Calculated properties

DD-PBE0 on HSE06 geometries run on α-Al2O3 (space group R-3c), Al vacancy defect paired with Zn incorporated on the Al sublattice, charge -2, spin 1, about C1 symmetry, nucleus: Zn with 6 O at 1.93 to 2.20 Å, part of the defect, 3.75 Å from the atom with the most spin finished: quadrupole coupling eQVzz/h of ⁶⁷Zn = 16.7 MHz, net spin on the atom (in its Voronoi cell) = 0.015 electrons
DD-PBE0 on HSE06 geometries run on 4H-SiC (space group P6_3mc), vanadium incorporated on the Si sublattice, 4H polytype, charge 0, spin 1/2, on the quasi-cubic site of Si, about Cs symmetry, nucleus: Si with 4 C at 1.87 to 1.89 Å, 3.09 Å from the atom with the most spin, mean of 2 alike, the lower in isotropic coupling's size of 2 such (remark: the isotropic part lacks core polarization) finished: isotropic ²⁹Si hyperfine coupling a = -1.66 MHz, axial ²⁹Si hyperfine coupling b (A∥ = a + 2b) = -0.38 MHz
DD-RSH-CAM run on orthorhombic Sb2Se3, W interstitial finished: distance from the W atom to its nearest neighbour, Se (charge -3) = 2.57 Å, distance from the W atom to its nearest neighbour, Se (charge -4) = 2.57 Å
r2SCAN+rVV10 run on bare AlN(10-10), etch step *AlCl2 + Cl2(g) → *AlCl2-Cl + Cl (on 1 Al and 1 N), where Cl is shared with Al (Cl2 splitting its Cl-Cl bond; once the site has reacted with 2 Cl2), 0.93 nm² cell (remark: not checked against measurements; a barrierless path may exist; a higher saddle may lie on the way; a lower path may exist; other bonds change too; the product is barely a minimum; the product isn't quite the equation's; the saddle covers only a later part of the step; the saddle covers only part of the step) finished: reverse barrier = 0.00 eV
r2SCAN meta-GGA run on Si (space group Fd-3m), Rh on Si's site at the perfect 60° dislocation, Burgers vector 1/2⟨110⟩, line along ⟨110⟩, glide plane (111), core structure: glide set, with a 5/7 ring and its core atoms paired along the line, one defect per 15.4 Å of line (remark: this method missed its lab check; the clean dislocation would itself be charged) finished: binding energy to the dislocation (positive if they attract, Fermi level at mid-gap, charge -1 at the core and +1 in the bulk) = 1.13 eV
HSE06 on r2SCAN+rVV10 geometries run on polar orthorhombic (Pca21) Hf0.5Zr0.5O2 with La on 12.5% of the cation sites and W on 6.25% of the cation sites, stress-free, one quasi-random Hf13Zr13La4W2O64 cell, uniform polarization reversal through the tetragonal structure finished: computed band gap (at the transition state) = 3.95 eV
r2SCAN+rVV10 run on bare Pt(111) slab, C atom (in CO; bonded to O, and to 3 Pt of the surface; one of 2 alike) of the adsorbed product of the step W(CO)5* → W(CO)4* + CO* (earlier: W(CO)6 dissociates at its bond to CO), 0.94 nm⁻² coverage (remark: the program warned about the relaxation's electronic state; the product may have lower forms) finished: bond length C-O = 1.18 Å, shortest bond length C-Pt (to the surface) = 2.08 Å, longest bond length C-Pt (to the surface) = 2.10 Å, height above the adsorbate-free surface's top heavy atom = 1.4 Å
harmonic transition-state theory on r2SCAN+rVV10//rev-vdW-DF2 run on elementary step CH3OH* ⟶ CH2OH* + H* on a Ru(10-15) surface precovered with 2,3-dimethylbutadiene at 1.2 nm⁻², 1.69 nm² cell, dmbd: 2,3-dimethylbutadiene (remark: the same calculation in rev-vdW-DF2 missed its lab check on clean surfaces' barriers) finished: log10 of the forward rate constant in s⁻¹ (200 °C) = 9.8, log10 of the forward rate constant in s⁻¹ (300 °C) = 10.2, log10 of the forward rate constant in s⁻¹ (400 °C) = 10.4, log10 of the backward rate constant in s⁻¹ (300 °C, per site at unit coverages) = 4.4